crystal & symmetry & method & remark & highest-frequency Γ mode without LO–TO splitting [cm-1] \\
\hline
V2MoTiN4 & #187 & HSE & without LO-TO splitting & 625 \\